DFT results

Crystal; Space group; System; Method; Remark; Result
monoclinic ordered Mg₀.₂₅Cd₀.₇₅S₀.₇₅Te₀.₂₅; Cm; Bi on the Te site (Bi_Te) (next to 3 Cd and 1 Mg), substitution level 1/4; r²SCAN+D4; -; computed HOMO-LUMO energy gap ΔEHL 0.000 eV
trigonal palladium ditelluride; P3̄m1; B on the Te site (B_Te), substitution level 1/18; r2SCAN; -; "a-axis lattice constant 4.030 Å; lattice parameter c 5.268 Å; mean distance between the dopant and its 3 nearest neighbours 2.138 Å; volumetric strain based on volume per atom -1.048 %"
hexagonal Sc₂Co₃Si (scandium cobalt silicide); P6₃/mmc; Ge on the Si site (Ge_Si), substitution level 1/6; r2SCAN; -; "a-axis lattice constant 4.985 Å; lattice parameter c 7.448 Å; mean distance between the dopant and its 6 nearest neighbours 2.417 Å; volumetric strain based on volume per atom 0.546 %"
orthorhombic Fr₂GeP₂; Ibam; neutral antisite Ge on the P sublattice (Ge_P), relative to the pure elements, supercell of 30 atoms; HSE06; -; energy of formation 1.33 eV
triclinic AsCaSe₃; P1; C on the As site (C_As) (site 1 of 2), substitution level 1/6; PBEsol; -; "a-axis lattice constant 5.657 Å; b-axis length 5.780 Å; lattice parameter c 8.307 Å; mean distance between the dopant and its 3 nearest neighbours 1.889 Å; volumetric strain based on volume per atom -0.985 %"
Ti6CrGa5; Immm; -; SevenNet-0 (machine-learned potential); -; volume 15.6 Å³ per atom
trigonal MnHfSb₂ (manganese hafnium antimonide); P3̄m1; (101̄0) face, slab thickness = 10.3 Å; HSE12; -; computed energy gap 0.00 eV
tetragonal Al₂AsCuSe₂; I4̄m2; -; PBEsol; -; computed min. direct gap 0.676 eV
monoclinic Ti-Nb-Mo compound Ti₂NbMo₃; C2; Hf on the Mo site (Hf_Mo) (next to 6 Mo, 4 Nb and 4 Ti), substitution level 1/12; LDA; -; electronic density of states near the Fermi level (within about 0.4 eV) 1.046 states/eV per atom
trigonal La₃STe₂; P3̄m1; neutral La self-interstitial (Laᵢ), relative to the pure elements, supercell of 24 atoms; HSE06; doubtful: it includes the strain energy of another functional's geometry; energy of formation 3.76 eV
(0001)-oriented hexagonal Au-Cu-Ga compound Au₃Cu₃Ga surface; P6₃/m; slab thickness = 11.2 Å; PBEsol; -; electron work function 5.10 eV
tetragonal Hf-Pd-In compound HfPd₂In; P4/mmm; neutral antisite Hf on the Pd sublattice (Hf_Pd), relative to the pure elements, supercell of 32 atoms; HSE06; doubtful: it includes the strain energy of another functional's geometry; energy of formation 1.95 eV